DFT results

Q: What does DFT-HSE06 give for CaZrP2O8 (space group C2/m) (on the lattice of SrZrP2O8)?
A: The calculated bandgap is 5.57 eV.

Task: estimate the HISS result for In4GaP5 (space group R3m) (on the lattice of In4GaAs5).
Answer: calculated bandgap 1.06 eV
As measured, unstrained Ga0.2In0.8P (alloy, F-43m) has a band gap of 1.54 eV (single crystal, 300 K, direct, absorption).

Task: estimate the DFT (LDA) result for HfZrPtS6 (space group P3m1) (+2.25% biaxial strain in the (0001) plane, other dimensions held).
Answer: calculated bandgap 0.64 eV

Q: What does DFT-HSE06 give for Co2HfSi2 (space group I4/mmm) (-1% biaxial strain in the (110) plane)?
A: The calculated bandgap is 0.00 eV.